Task: estimate the DFT-PBE result for Pr11Ni4In9 [Cmmm].
Answer: formation energy -0.48 eV per atom

Task: estimate the DFT-PBE result for NbSi4TaZr2 [Pmmm].
Answer: formation energy -0.40 eV per atom

Q: What does PBEsol+D3 give for BiInSe2Te [R3m]?
A: The formation energy is -0.38 eV per atom.

Task: estimate the vdW-DF-C09 result for Al2CoPt [P4/mmm] (remark: doubtful: it includes the strain energy of another functional's geometry).
Answer: formation energy -0.74 eV per atom

Q: What does revPBE give for LaScAl2O6 [R32] (remark: doubtful: it includes the strain energy of another functional's geometry)?
A: The formation energy is -2.99 eV per atom.

Q: What does PET-OMat-S (machine-learned potential) give for AlGaInP3 [Pmm2]?
A: The formation energy is -0.41 eV per atom.

Task: estimate the DFT (r2SCAN) result for BN [Fm-3m] (remark: doubtful: it includes the strain energy of another functional's geometry).
Answer: formation energy 0.56 eV per atom
Measurements on BN (phase not stated) find a formation enthalpy of -254.4 kJ/mol (298 K).

Task: estimate the WC result for defect chalcopyrite Al2CdS4 [I-4].
Answer: formation energy -1.00 eV per atom

Task: estimate the PET-OMat-S (machine-learned potential) result for As4B8NSb3 [P3m1].
Answer: formation energy 0.36 eV per atom

Task: estimate the PBEsol+D3(BJ) result for rutile-type O2Si (remark: doubtful: it includes the strain energy of another functional's geometry).
Answer: formation energy -2.81 eV per atom
When O2Si (P42/mnm) is measured, the formation enthalpy is -874.4 kJ/mol, or -3.0207 eV/atom (stishovite, 298 K).

Q: What does DFT-PBE give for Fe3Ge5Sc2 [Ibam]?
A: The formation energy is -0.41 eV per atom.

Task: estimate the PBE+U result for K2FeSi2O6 [C2221].
Answer: formation energy -2.68 eV per atom

Q: What does PET-OMat-S (machine-learned potential) give for In2LiRh [Fm-3m]?
A: The formation energy is -0.42 eV per atom.

Task: estimate the DFT-PBE result for AlLa2O6Sc [P4/mmm].
Answer: formation energy -3.31 eV per atom

Q: What does optB88-vdW give for ZrHfS4 [R-3m] (remark: doubtful: it includes the strain energy of another functional's geometry)?
A: The formation energy is -1.51 eV per atom.

Q: What does DFT-PBEsol give for ordered Sn0.3125Ge0.4375Si0.25 [P3m1]?
A: The formation energy is 0.11 eV per atom.

Task: estimate the DFT (LDA) result for Fe4Pd [Fmmm] (remark: doubtful: it includes the strain energy of another functional's geometry).
Answer: formation energy 0.11 eV per atom

Q: What does DFT-PBEsol give for O2SSeSr2 [Cc]?
A: The formation energy is -1.78 eV per atom.

Task: estimate the DFT-PBE result for Co10Os3Tm2 [P4/mbm].
Answer: formation energy 0.15 eV per atom

Q: What does DFT-PBE give for O6Sr2TiZr [P4/mmm]?
A: The formation energy is -3.18 eV per atom.

Q: What does SevenNet-l3i5 (machine-learned potential) give for TiW5 [Cmmm]?
A: The formation energy is -0.06 eV per atom.

Task: estimate the DFT-PBEsol result for Ta4TiN5 [P-6m2].
Answer: formation energy -1.42 eV per atom

Task: estimate the PET-OMat-S (machine-learned potential) result for kagome LuMn6Sn6 [P6/mmm].
Answer: formation energy -0.15 eV per atom

Q: What does PBE+U give for AuMnVF6 [P42nm]?
A: The formation energy is -2.48 eV per atom.

Task: estimate the DFT (r2SCAN) result for BiFO [R-3m].
Answer: formation energy -1.95 eV per atom

Task: estimate the DFT (r2SCAN) result for Co6TaW [Fm-3m].
Answer: formation energy 0.03 eV per atom

Task: estimate the DFT (r2SCAN) result for a sheet of InBr.
Answer: formation energy -0.80 eV per atom

Q: What does LAK give for MgO5Sn2 [Cmcm]?
A: The formation energy is -2.24 eV per atom.

Task: estimate the PET-MAD-S 1.6 (machine-learned potential) result for ordered Na1.5Li1.5As [P3m1].
Answer: formation energy -0.62 eV per atom

Task: estimate the DFT-PBE result for B2MgO6Sr2 [C2/m] (remark: doubtful: it includes the strain energy of another functional's geometry).
Answer: formation energy -2.81 eV per atom

Q: What does PET-OMat-S (machine-learned potential) give for spinel Hf3N4?
A: The formation energy is -1.73 eV per atom.

Q: What does PBE+D3(BJ) give for HfPtSe4 [P2/m]?
A: The formation energy is -0.76 eV per atom.